First-principles data

uncovered (111) face of iridium, surface Ir atom (bonded to 9 Ir, and to Ti of the adsorbate; 0.1 Å above the adsorbate-free surface's top heavy atom) beside intact adsorbed TiBr4, coverage 0.98 per nm²; RPBE ΔSCF on r2SCAN+rVV10 geometries (remark: its lab check passed, but had no case like this); Ir 4f7/2 binding energy (referenced to the Fermi level, calibrated to one measured line): 60.49 eV; Ir 4f7/2 binding energy shift relative to the substrate peak: -0.32 eV